crystal, space group, system, functional, remark, result
Au6SrBa2, P6/mmm, "(10-10)-oriented surface, 14.3 Å thick layer", HISS, -, work function 3.11 eV
CuBa2O4, I4/mmm, "copper-site cobalt (Co_{Cu}), 1/5 substitution", r2SCAN+rVV10, -, density of states within about 0.4 eV of the Fermi level 0.438 states/eV per atom; spin polarisation near the Fermi level -27.86 %; net spin moment of the cell 3.354 μB; largest spin moment on one atom 2.091 μB
Fe4Pd4Ni5, -, "(100) film, about 9 Å thick (on the ordered crystal's own axes), with Pt for the outermost Fe", DFT (PBEsol), -, work function 5.13 eV
LuTaO4 (lutetium tantalate), C2/m, "(110)-oriented surface, 11.3 Å thick layer", r2SCAN+rVV10, -, ionization energy 6.85 eV
PbZr2O2, I4/mmm, "neutral zirconium-on-lead antisite defect (Zr_{Pb}), vs. pure elements, 25 atoms/cell", r2SCAN meta-GGA, -, formation energy 1.54 eV
CoRh2W, Ama2, "(010)-oriented surface, 9.2 Å thick layer", BEEF-vdW, doubtful, net magnetic moment 0.19 μB/atom
In4Al3P2As5, Cm, "Ge substituting for P (next to 4 In), 1 in 6", r2SCAN meta-GGA, -, theoretical widest gap near the Fermi level 0.781 eV; theoretical gap between filled and empty levels 0.000 eV
PdCoTi4, P4/mmm, "neutral titanium vacancy (V_{Ti}) (13-fold site), 24 atoms per supercell", DFT (PBEsol), -, density of states within about 0.4 eV of the Fermi level 1.083 states/eV per atom; spin polarisation near the Fermi level -4.28 %; net spin moment of the cell 3.407 μB; largest spin moment on one atom 0.447 μB
Nb5Se4, I4/m, "(101)-oriented surface, 12.9 Å thick layer", r2SCAN meta-GGA, -, mean distance to the nearest neighbour 2.620 Å; distance between the film's outermost nuclei 11.78 Å; shortest distance between two atoms 2.499 Å
L12 Pt3Cr, -, "platinum-site palladium (Pd_{Pt}), 1/24 substitution", DFT (PBEsol), -, density of states within about 0.4 eV of the Fermi level 1.074 states/eV per atom; spin polarisation near the Fermi level 61.39 %; net spin moment of the cell 20.75 μB; largest spin moment on one atom 2.695 μB
In3Pt12Mn, P4/mmm, "neutral manganese-on-indium antisite defect (Mn_{In}) (site 2 of 2), 32 atoms per supercell", DFT (PBEsol), -, mean outward shift of the defect site's first shell of neighbours -0.042 Å; largest shift of a host atom 0.069 Å
Fe5Ge, P-3m1, "(11-20) surface, 8.0 Å film", SOGGA, -, work function 4.85 eV
AgLa3O6, P2/m, "(110)-oriented surface, 9.5 Å thick layer", HSEsol, -, ionization energy 6.36 eV
Sb2S2Te, R3m, "two-dimensional crystal, 2-layer stack", HISS, -, mean electron effective mass 0.20 m_e
Hf5Te4, I4/m, "hafnium-site rhenium (Re_{Hf}) (12-fold site), 1/15 substitution", HSE06 hybrid DFT, -, substitution energy 1.06 eV
Sn2NiCa2, C2/m, "tin-site arsenic (As_{Sn}) (9-fold site), 1/12 substitution", DFT (PBEsol), -, substitution energy -0.85 eV